DFT results

Nb$_3$WMo$_2$(010) slab (space group Cm, monoclinic), 4.8 Å slab by r²SCAN -> calculated VBM–CBM gap 0.00 eV
Sr$_2$CaZn$_3$Sn$_4$ (space group C222, orthorhombic) by r²SCAN -> DOS near E$_F$ (about ±0.4 eV) 0.241 states/eV per atom
Ba2MgAsSb (space group Cmc21), (100) surface, 4.7 Å film by SG4 -> electron affinity (EA) 1.34 eV
NbMo3Se4Te4 (space group P3m1), Cr substituting for Mo (next to 6 Se), 1 in 9 by HSE06 (remark: doubtful: the cells may be in different spin or electronic states, so their differences needn't come from the stated change) -> DOS near E$_F$ (about ±0.4 eV) 0.165 states/eV per atom, spin polarization ratio near the Fermi energy -12.00 %, cell spin magnetic moment 2.617 μB
AuGaS$_2$ (space group Cc, monoclinic) by r2SCAN+D3(BJ)-ATM+SOC -> directional harmonic mean hole mass ⟨1/m$_h$*⟩⁻¹ 0.468 m0
CrRu$_3$(100) slab (space group Imm2, orthorhombic), 6.7 Å slab by PBEsol (remark: doubtful) -> E$_{vac}$ − E$_F$ 4.40 eV
ZrMn$_2$B$_2$(100) slab (space group I4/mmm, tetragonal), 8.4 Å slab by HISS (remark: doubtful) -> E$_{vac}$ − E$_F$ 4.20 eV
Ag$_3$PtAu$_4$Al$_8$ (space group P1, triclinic) by r²SCAN -> average bond length from Pt to its 11 closest atoms 2.835 Å
ordered Cd$_{0.6}$Zn$_{0.4}$Te (space group Cm, monoclinic) by PET-MAD-S 1.6 (machine-learned potential) -> formation enthalpy -0.58 eV per atom
Ir$_2$CoAl, (11$\bar{2}$0)-oriented film, with a thickness of about 8 Å by PBEsol -> magnetic moment 0.32 Bohr magnetons per atom
Ni3Sn-type La3Al (space group P63/mmc) by WC (remark: doubtful: it includes the strain energy of another functional's geometry) -> formation enthalpy -0.19 eV per atom
Mg6RhPt (space group C2/m), neutral Mg-on-Rh antisite, 32-atom cell, from the pure elements by PBEsol -> defect formation energy 1.05 eV